{"compound": "SiC", "space_group": "P63mc", "system": "Al_Si at the (4,4) quadruple Shockley stacking fault (4SSF) on (0001), 4H host, Zhdanov sequence running toward the Si-terminated surface, -1 charge state, energy zero at its bulk hexagonal site on the polar SF's lower-energy side", "method": "PBEsol on rescaled r2SCAN geometries (VASP)", "remark": "not checked against measurements; uncertain by about 0.01 eV from the potential step across the fault", "E_site (hexagonal stacking, 0.9 Å from the fault midplane toward the anion face) [eV]": 0.131, "site energy at 1.6 Å from the fault center toward the cation face (cubic stacking) [eV]": 0.151}
{"compound": "Ge", "space_group": "Fd-3m", "system": "Al_Ge at the (111) extrinsic stacking fault, q = -1, with respect to the same defect in the bulk", "method": "HSE06 on r2SCAN geometries (VASP)", "remark": "not checked against measurements", "E_seg (cubic stacking, 1.2 Å from the fault midplane) [eV]": 0.005, "site energy ΔE in a hexagonal (ABA) stacking environment, 2.0 Å from the central plane of the planar defect [eV]": 0.008, "site energy ΔE in a hexagonal (ABA) stacking environment, 4.5 Å from the central plane of the planar defect [eV]": 0.002}